r2SCAN+rVV10 run on Hf0.6W0.4O2.4 glass (remark: a learned potential made the glass; the cells have voids; this method failed its lab check; its conductivities tend to be low) finished: thermal conductivity at 300 K from Allen-Feldman theory = 0.558 W/(m·K), coefficient of thermal diffusivity at 300 K = 0.268 mm²/s
r2SCAN+rVV10 run on amorphous In62Al16Ga15Sn7 oxide (remark: a learned potential made the glass; this method failed its lab check; its conductivities tend to be low) finished: thermal conductivity at 300 K from Allen-Feldman theory = 0.787 W/(m·K), coefficient of thermal diffusivity at 300 K = 0.316 mm²/s